Simulation summary

Task: estimate the r²SCAN+U result for PbGaPuO₅ (C2/c, #15).
Answer: zz component of the Pb electric-field-gradient tensor in its principal axis system 29.2 ×10²¹ V/m², Pb-site field-gradient asymmetry parameter 0.32, zz component of the Ga electric-field-gradient tensor in its principal axis system 2.54 ×10²¹ V/m², Ga-site field-gradient asymmetry parameter 0.42, Ga quadrupolar coupling constant CQ (absolute value) 10.5 MHz and highest NQR transition frequency for Ga 5.40 MHz

Q: What does r²SCAN give for Hf₃Zr₃ZnSb₂ (P6̄2m, #189)?
A: The zz component of the Sb electric-field-gradient tensor in its principal axis system is 2.21 ×10²¹ V/m², the Sb-site field-gradient asymmetry parameter is 0.00, the Sb quadrupolar coupling constant CQ (absolute value) is 29.0 MHz and the highest NQR transition frequency for Sb is 8.71 MHz.

Q: What does r²SCAN give for CaNi5 (Imma)?
A: The zz component of the Ca electric-field-gradient tensor in its principal axis system is 2.42 ×10²¹ V/m², the Ca-site field-gradient asymmetry parameter is 0.00, the Ca quadrupolar coupling constant CQ (absolute value) is 2.39 MHz and the highest NQR transition frequency for Ca is 0.512 MHz.

Task: estimate the r²SCAN result for YAu5Al2 (Immm).
Answer: zz component of the Y electric-field-gradient tensor in its principal axis system 5.41 ×10²¹ V/m², Y-site field-gradient asymmetry parameter 0.54, zz component of the Al electric-field-gradient tensor in its principal axis system 2.73 ×10²¹ V/m², Al-site field-gradient asymmetry parameter 0.29, Al quadrupolar coupling constant CQ (absolute value) 9.68 MHz and highest NQR transition frequency for Al 2.86 MHz

Q: What does r²SCAN give for Mg₂Pd₉Zn (P4/mmm, #123)?
A: The zz component of the Mg electric-field-gradient tensor in its principal axis system is 0.02 ×10²¹ V/m², the zz component of the Zn electric-field-gradient tensor in its principal axis system is -0.17 ×10²¹ V/m², the Zn-site field-gradient asymmetry parameter is 0.00, the Zn quadrupolar coupling constant CQ (absolute value) is 0.515 MHz and the highest NQR transition frequency for Zn is 0.154 MHz.

Q: What does r²SCAN give for CaAu₂In₅ (Immm, #71)?
A: The zz component of the Ca electric-field-gradient tensor in its principal axis system is 3.22 ×10²¹ V/m², the Ca-site field-gradient asymmetry parameter is 0.02, the Ca quadrupolar coupling constant CQ (absolute value) is 3.18 MHz and the highest NQR transition frequency for Ca is 0.681 MHz.

Q: What does r²SCAN+rVV10 give for C9H9Br2CuN2 (C2/m)?
A: The zz component of the Cu electric-field-gradient tensor in its principal axis system is 1.35 ×10²¹ V/m², the Cu-site field-gradient asymmetry parameter is 0.79, the Cu quadrupolar coupling constant CQ (absolute value) is 7.17 MHz and the highest NQR transition frequency for Cu is 3.95 MHz.

Q: What does r²SCAN give for Y₂Al₃Si₄ (Cmce, #64)?
A: The zz component of the Y electric-field-gradient tensor in its principal axis system is 0.76 ×10²¹ V/m² and the Y-site field-gradient asymmetry parameter is 0.15.